First-principles data

## W (Pm-3n), substitutional Nb atom, lowest-energy inequivalent site
PBEsol on r2SCAN geometries results
remark: not checked against measurements
heat of solution of Nb from bulk niobium: -0.10 eV